Computed values

crystal; theory; remark; result
gas-phase reaction Ti(SiMe3)(OMe)3 → Ti(OMe)3 + SiMe3; r2SCAN-D4//PBE0-D3(BJ); not checked against measurements; BDE_298 195.7 kJ/mol
gas-phase reaction Bi(vinyl)Cl2 → BiCl2 + vinyl; ωB97M-V//PBE0-D3(BJ); not checked against measurements; "BDE_298 232.6 kJ/mol; Gibbs energy change on reaction at 298 K and 1 bar 183 kJ/mol; Gibbs energy change on reaction at 500 K and 1 bar 148 kJ/mol; Gibbs energy change on reaction at 700 K and 1 bar 113 kJ/mol"
gas-phase reaction GaHF2 → GaF2 + H; r2SCAN-D4//PBE0-D3(BJ); not checked against measurements; BDE_298 324.5 kJ/mol
gas-phase reaction MgCp(NEt2) → MgCp + NEt2; r2SCAN-D4//PBE0-D3(BJ); not checked against measurements; BDE_298 269.2 kJ/mol
gas-phase reaction Si(OMe)3(SH) → Si(OMe)3 + SH; CCSD(T)//PBE0-D3(BJ); not checked against measurements; BDE_298 405.2 kJ/mol
gas-phase reaction Sr(OiPr)2 → Sr(OiPr) + OiPr; CCSD(T)//PBE0-D3(BJ); not checked against measurements; BDE_298 392.2 kJ/mol
gas-phase reaction GaMe3(AsH3) → GaMe3 + AsH3; r2SCAN-D4//PBE0-D3(BJ); this method missed its lab check; BDE_298 22.9 kJ/mol
gas-phase reaction HfFCl3 → HfFCl2 + Cl; PBE0-D3(BJ); not checked against measurements; "BDE_298 500.6 kJ/mol; ΔS_rxn at 298 K and 1 bar 142 J/(mol K)"